{"formula": "Rh4Si2Zn", "sg": "No. 12", "case": "(201) surface plane", "xc": "r2SCAN", "work function Φ [eV]": 4.6}
{"formula": "Ce3Ta2N6", "sg": "I4/mmm", "case": "(101) surface", "xc": "r2SCAN", "work function Φ [eV]": 2.5}
{"formula": "Ge4Nb5", "sg": "No. 62", "case": "(111) surface plane", "xc": "PBEsol", "work function Φ [eV]": 4.4}
{"formula": "Th3In2C", "sg": "Cmmm", "case": "(010) surface", "xc": "r2SCAN", "work function Φ [eV]": 4.3}
{"formula": "CdSr", "sg": "No. 221", "case": "(321) surface plane", "xc": "r2SCAN", "work function Φ [eV]": 2.7}
{"formula": "C2Hf2Ti", "sg": "No. 12", "case": "(001) surface plane", "xc": "r2SCAN", "work function Φ [eV]": 2.8}
{"formula": "Mn3Co", "sg": "Cmcm", "case": "(010) surface", "xc": "r2SCAN", "work function Φ [eV]": 4.7}
{"formula": "Ga2Pd", "sg": "No. 225", "case": "(110) surface plane", "xc": "r2SCAN", "work function Φ [eV]": 4.6}
{"formula": "Sb2TeY3", "sg": "No. 139", "case": "(110) surface plane", "xc": "r2SCAN", "work function Φ [eV]": 3.3}
{"formula": "As2La3Te", "sg": "No. 12", "case": "(10-1) surface plane", "xc": "r2SCAN", "work function Φ [eV]": 2.9}
{"formula": "DyFe5B2", "sg": "Immm", "case": "(011) surface", "xc": "r2SCAN", "work function Φ [eV]": 3.4}
{"formula": "Ag6In2Zn", "sg": "No. 63", "case": "(010) surface plane", "xc": "r2SCAN", "work function Φ [eV]": 4.2}
{"formula": "Zr2Zn", "sg": "I4/mmm", "case": "(105) surface", "xc": "r2SCAN+rVV10", "work function Φ [eV]": 3.9}
{"formula": "MnFeGa", "sg": "Pnma", "case": "(113) surface", "xc": "r2SCAN", "work function Φ [eV]": 4.3}
{"formula": "C2TaZr", "sg": "No. 166", "case": "(10-14) surface plane", "xc": "r2SCAN", "work function Φ [eV]": 3.4}
{"formula": "beta-AgLi", "sg": "No. 221", "case": "(110) surface plane", "xc": "r2SCAN", "work function Φ [eV]": 3.4}